1. Ga6P5As (P-4m2), uniaxial strain ε = +0.5% along [100]: revPBE direction-averaged hole mass m_h (harmonic mean) 0.205 m₀
2. Cd3Sn3SSe5 (P3m1): PBE (remark: doubtful) direction-averaged hole mass m_h (harmonic mean) 0.721 m₀
3. beta-K2CO3 (C2/c), +1% uniaxial strain along [010]: PBE (remark: doubtful) direction-averaged hole mass m_h (harmonic mean) 4.515 m₀
4. Ga3AlSbPAs2 (Pm), (001) in-plane biaxial strain of +1.5%: PBEsol (remark: doubtful) direction-averaged hole mass m_h (harmonic mean) 0.285 m₀
5. CaCdAsBr (Pmm2), at p = 1 GPa: AM05 direction-averaged hole mass m_h (harmonic mean) 1.878 m₀
6. MgSiAs2O8 (Amm2), uniaxial strain ε = -1% along [010]: PBEsol (remark: doubtful) direction-averaged hole mass m_h (harmonic mean) 3.061 m₀
7. tin cadmium oxide (Sn3CdO4) (C2/m): rev-vdW-DF2 direction-averaged hole mass m_h (harmonic mean) 1.057 m₀
8. silver zirconium tungsten oxide (Ag2ZrWO6) (R-3): PBEsol direction-averaged hole mass m_h (harmonic mean) 1.739 m₀
9. Pb8Cd2S5Te5 (Cm), +2% uniaxial strain along [100]: PBE (remark: doubtful) direction-averaged hole mass m_h (harmonic mean) 0.690 m₀
10. Cd2BeS2Se (P3m1): PBE+D3(BJ) direction-averaged hole mass m_h (harmonic mean) 0.372 m₀
11. scandium gallium aluminum nitride (Sc2GaAl2N5) (R-3m): LDA direction-averaged hole mass m_h (harmonic mean) 0.629 m₀
12. defect chalcopyrite HgGa2Se4, under biaxial strain of +2% in the (001) plane, other dimensions fixed: PBEsol direction-averaged hole mass m_h (harmonic mean) 0.229 m₀, E(ε) − E(0) 4.125 meV atom⁻¹, average in-plane stress (σ_xx + σ_yy)/2 (tensile > 0) 1.380 GPa
13. calcium barium titanium oxide (CaBaTi2O6) (P4/mmm): r²SCAN (remark: doubtful) direction-averaged hole mass m_h (harmonic mean) 1.194 m₀
14. calcium tin zirconium sulfide (CaSnZr2S6) (P4/mmm): PBE direction-averaged hole mass m_h (harmonic mean) 0.689 m₀
15. lithium indium vanadium oxide (Li4InVO6) (Cm): PBE (remark: doubtful) direction-averaged hole mass m_h (harmonic mean) 2.509 m₀
16. GeSi5 (Imm2): r²SCAN direction-averaged hole mass m_h (harmonic mean) 0.203 m₀
17. scandium tantalum niobium oxide (Sc2TaNbO8) (I-4): r²SCAN direction-averaged hole mass m_h (harmonic mean) 1.810 m₀
18. lead scandium zirconium oxide (PbSc2ZrO6) (R32): r²SCAN direction-averaged hole mass m_h (harmonic mean) 2.997 m₀
19. ordered W0.25Mo0.75S2 (Pmm2), under biaxial strain of +2.4% in the (010) plane, other dimensions fixed: optB88-vdW direction-averaged hole mass m_h (harmonic mean) 0.626 m₀
20. Ge4SSe2Te (Pm), under biaxial strain of +2% in the (001) plane, other dimensions fixed: LDA direction-averaged hole mass m_h (harmonic mean) 0.784 m₀
21. Na3PaF8 (I4/mmm), +2.4% uniaxial strain along [001]: r2SCAN+rVV10 (remark: doubtful) direction-averaged hole mass m_h (harmonic mean) 2.833 m₀
22. ordered Ge0.5Si2.5N4 (Pm): LDA direction-averaged hole mass m_h (harmonic mean) 1.066 m₀
23. SiO2 (Imma), (100) in-plane biaxial strain of +1.6%: revPBE+D3(BJ) (remark: doubtful) direction-averaged hole mass m_h (harmonic mean) 1.888 m₀
24. HfSiC2 (R3m), uniaxial strain ε = +0.5% along [1-100]: PBEsol (remark: doubtful) direction-averaged hole mass m_h (harmonic mean) 1.107 m₀
25. BaNCTeCl (P21/m), +2.4% biaxial strain in the (100) plane, other dimensions held: PBE (remark: doubtful) direction-averaged hole mass m_h (harmonic mean) 1.833 m₀
26. Ga3SbN4 (Cm), on the lattice of Ga3AlN4: PBEsol direction-averaged hole mass m_h (harmonic mean) 0.932 m₀
27. tantalum oxide (Ta2O5) (Pmmn): PBEsol direction-averaged hole mass m_h (harmonic mean) 2.165 m₀
28. Pb3S2Se (P-3m1): AM05 (remark: doubtful) direction-averaged hole mass m_h (harmonic mean) 0.123 m₀
29. scandium indium oxide (ScInO3) (R32), (0001) in-plane biaxial strain of +1%: r²SCAN direction-averaged hole mass m_h (harmonic mean) 1.479 m₀, E(ε) − E(0) 2.406 meV atom⁻¹, average in-plane stress (σ_xx + σ_yy)/2 (tensile > 0) 3.360 GPa
30. corundum-type In2O3 (R-3c), +4.5% shear strain between [1-100] and [0001]: WC (remark: doubtful) direction-averaged hole mass m_h (harmonic mean) 1.554 m₀
31. lithium zirconium tungsten oxide (Li2ZrWO6) (R3), under biaxial strain of -1.5% in the (0001) plane, other dimensions fixed: PBEsol direction-averaged hole mass m_h (harmonic mean) 2.136 m₀, E(ε) − E(0) 4.692 meV atom⁻¹, average in-plane stress (σ_xx + σ_yy)/2 (tensile > 0) -4.208 GPa
32. GeScInS4 (R3m): rVV10 (remark: doubtful: the gap is so narrow that the bands may be inverted) direction-averaged hole mass m_h (harmonic mean) 0.689 m₀